First-principles data

At the HSE06 level, Bi2CuPtO6 (P21/c, No. 14) shows a calculated bandgap of 2.0 eV.